Calculated properties

[r2SCAN+rVV10] Si2SnGe (Cc): energy of mixing from SiGe and SiSn in the C2/c structure = 8.764 meV/atom